First-principles data

When RuRhPtAl3 (Amm2) is calculated with PET-OMAD-S (machine-learned potential), the incompressibility is 197 GPa.
We ran PET-OMat-S (machine-learned potential) on Ta2NiAl3 (P63/mmc) and found that its incompressibility is 168 GPa.
When Hf2TiV3In2C2 (Fmmm) is calculated with GGA-PBEsol, the incompressibility is 174 GPa.
We ran GGA-PBEsol on HgIn2SnI4 (C2/m) and found that its incompressibility is 20 GPa.
We ran PET-OMat-S (machine-learned potential) on YHfB4 (P6/mmm) and found that its incompressibility is 196 GPa.
When TiVSi2 (Pmn21) is calculated with GGA-PBEsol, the incompressibility is 172 GPa.
We ran GGA-PBEsol on VHfCN (P4/nmm) and found that its incompressibility is 270 GPa.
We ran GGA-PBEsol on SrZrSi2O7 (C2) and found that its incompressibility is 135 GPa.
When AuSbAs (P3m1) is calculated with rev-vdW-DF2, the incompressibility is 82 GPa.
We ran GGA-PBEsol on Sr6PtAg (Amm2) and found that its incompressibility is 20 GPa.
When CuHf2Sb3 (P-4m2) is calculated with r²SCAN, the incompressibility is 101 GPa.
We ran MACE-MPA-0 (machine-learned potential) on Nb5Ag (Cmmm) and found that its incompressibility is 154 GPa.